We ran r²SCAN+rVV10 on P-3m1 PtTe2(0001) on P21/c GeS2(001) and found that its shortest distance across is 3.45 Å and its interface dipole is -0.0194 eV.
When Pmn21 WTe2(001) on Pna21 BiInO3(010) is calculated with r²SCAN+rVV10, the shortest distance across is 3.14 Å and the interface dipole is -0.304 eV.
We ran r²SCAN+rVV10 on a film of zirconium(10-10) [P6_3/mmc] on barium ditelluride (112) [I4/mcm] and found that its shortest distance across is 2.83 Å and its interface dipole is 0.457 eV.
When a vertical gallium(II) sulfide/WSi2N4 heterostructure of monolayers is calculated with r²SCAN+rVV10 with HSE06 band edges, the electron barrier from the lower sheet into the upper is -0.559 eV.
We ran r²SCAN+rVV10 on P4/nmm ZrS(001) on Cmcm TaB(010) and found that its shortest distance across is 2.37 Å.
When Mo5Ti (space group C2/m, #12) is calculated with r2SCAN, the bulk modulus is 244 GPa.
When the Ca0.5Pb0.5ZrO3/lead metastannate interface (substrate: Ba0.5Pb0.5HfO3(001)) is calculated with a dielectric-dependent hybrid+SOC, the hole barrier from the first layer into the second is 0.441 eV, the theoretical first layer's gap is 4.36 eV and the theoretical second layer's gap is 2.95 eV.
We ran r²SCAN with HSE06 band edges on the TaW/a-HfO2 interface (remark: a learned potential made the glass; doubtful) and found that its hole barrier is 4.04 eV.
We ran r²SCAN+rVV10 on tantalum(110) on top of lanthanum scandate (100) and found that its spacing is 1.41 Å.
We ran r2SCAN on Ga3Zr10Sb3 (space group P-62m, #189) and found that its density is 7.21 g/cm³, its energy above competing phases is 23 meV/atom, its cohesive energy is 5.29 eV/atom and its states at Fermi level is 0.47 per eV per atom.
We ran r²SCAN with HSE06 band edges on the osmium/a-ZrO2 interface (remark: a learned potential made the glass; doubtful) and found that its hole barrier is 3.45 eV.
When a film of indium(001) [I4/mmm] on lanthanum antimonide (100) [Fm-3m] is calculated with r²SCAN+rVV10, the work of separation is 0.890 J/m², the shortest distance across is 3.53 Å and the contact potential is 0.198 eV.